Computed values

Q: What does DFT-r2SCAN give for triclinic AlAsAu2S4 (P1) (remark: doubtful: it relaxed to a cell whose proportions differ from the given one's by over 8%)?
A: The ⟨ε_∞⟩ is 6.001 and the long-wavelength index of refraction (isotropic average) is 2.450.

Task: estimate the DFT-r2SCAN result for Sn3P4 (P-43m).
Answer: bulk modulus B 48 GPa

Q: What does DFT-r2SCAN give for rhombohedral Cd3HgSe4 (R3m)?
A: The formation energy from the elements is -0.63 eV atom⁻¹.

Task: estimate the DFT-PBEsol result for trigonal BaSr2Te3 (P-3m1) (remark: without LO-TO splitting).
Answer: highest phonon wavenumber at q = 0 (without LO–TO splitting) 150 cm-1

Q: What does mTASK give for Sc3AlN4 (Cmmm) (-1.5% biaxial strain in the (001) plane, other dimensions held)?
A: The calculated smallest valence-to-conduction band gap at the same k-point is 1.103 eV.

Q: What does r2SCAN+rVV10 give for tetragonal InNTiY2 (P4/mmm)?
A: The calculated band gap E_g is 0.00 eV.

Task: estimate the optB86b-vdW result for tetragonal Br6PoRb2 (I4/m).
Answer: calculated smallest valence-to-conduction band gap at the same k-point 2.699 eV

Q: What does HSE06+D3(BJ) give for triclinic Br3INV (P-1)?
A: The calculated band gap E_g is 2.10 eV.

Q: What does PET-MAD-S 1.6 (machine-learned potential) give for trigonal C3GeMoTi (P3m1) (+1.6% isotropic strain within the (0001) plane) (remark: without LO-TO splitting)?
A: The highest phonon wavenumber at q = 0 (without LO–TO splitting) is 702 cm-1.

Q: What does DFT-HSE06 give for rhombohedral Al2P2Sr (R-3m) (using the SrIn2P2 cell parameters)?
A: The average nearest-neighbor distance is 2.701 Å and the ⟨d_NN⟩ (Al site, 4-fold coordination) is 2.597 Å.

Task: estimate the WC result for cubic AuCuY2 (Fm-3m).
Answer: formation energy from the elements -0.58 eV atom⁻¹

Q: What does PET-OMat-S (machine-learned potential) give for tetragonal Au2CaO4 (I4_1/a)?
A: The directionally averaged lattice thermal conductivity κ_L at 300 K is 7.817 W/m-K, the κ_L perpendicular to c at 300 K is 7.861 W/m-K, the κ_L,c(300 K) is 7.730 W/m-K and the directionally averaged lattice thermal conductivity at 300 K without isotope scattering is 7.840 W/m-K.

Q: What does DFT (LDA) give for 3R-molybdenum(IV) sulfide (-1% [1-100] uniaxial strain)?
A: The strain energy is 1.240 meV/atom and the uniaxial stress (tension positive) is -2.365 GPa.

Q: What does DFT-r2SCAN give for rhombohedral HfMg2O6Ti (R3) (+0.75% [0001] uniaxial strain)?
A: The ε(0) is 20.7.

Q: What does DFT-PBEsol give for orthorhombic Al2NiTi (Cmcm) (using the ScNiAl2 cell parameters)?
A: The D(E) averaged from about 0.2 eV below to about 0.2 eV above E_F is 0.712 states/eV per atom.

Task: estimate the DFT-r2SCAN result for trigonal CsIO6Pb (P312) (pressurized to 20 GPa).
Answer: lattice parameter along the a axis 5.444 Å, c-axis lattice parameter 4.974 Å, density 7.324 g/cm3, average nearest-neighbor distance 1.983 Å, minimum first-shell distance around Cs 2.635 Å and largest Cs–ligand distance in the first coordination shell 2.635 Å

Q: What does DFT-PBEsol give for orthorhombic Br5FrK4 (Immm) (+1.2% [010] uniaxial strain) (remark: without LO-TO splitting)?
A: The highest phonon wavenumber at q = 0 (without LO–TO splitting) is 139 cm-1.

Q: What does HISS give for tetragonal CuMoNi2 (I4/mmm)?
A: The average volume per atom is 11.7 Å^3/atom.

Task: estimate the DFT-HSE06 result for CaMn2P2 (P-3m1) (-0.75% uniaxial strain along [0001]) (remark: doubtful).
Answer: average volume per atom 21.0 Å^3/atom

Task: estimate the SG4 result for rhombohedral Cd3HgTe4 (R3m).
Answer: lowest ω_opt(Γ) (< 0 if imaginary) 18.22 cm-1

Q: What does DFT (LDA) give for Al2TeSe4 (I4/m)?
A: The average volume per atom is 24.1 Å^3/atom.

Task: estimate the DFT-r2SCAN result for hexagonal lanthanum scandate (LaScO3) (P-6m2).
Answer: lowest ω_opt(Γ) (< 0 if imaginary) 102.1 cm-1, directionally averaged lattice thermal conductivity κ_L at 300 K 10.86 W/m-K, κ_L perpendicular to c at 300 K 9.651 W/m-K, κ_L,c(300 K) 13.27 W/m-K and directionally averaged lattice thermal conductivity at 300 K without isotope scattering 10.86 W/m-K

Task: estimate the DFT-r2SCAN result for tetragonal CuPt2W (P4/mmm).
Answer: in-plane ρ_0 × λ (⊥ c) 9.891 10⁻¹⁶ Ω m² and c-axis resistivity–mean free path product 11.31 10⁻¹⁶ Ω m²

Task: estimate the r2SCAN+D3(BJ) result for trigonal AlBP2 (P3m1).
Answer: calculated smallest valence-to-conduction band gap at the same k-point 1.586 eV